Ca2SiO4 (Pna21): calculated and measured properties

Density
- calculated, r2SCAN meta-GGA: 3.17 g/cm³
- measured: 3.14 g/cm³ (α'L)
- measured: 3.158 g/cm³ (α'L, high-temperature polymorph)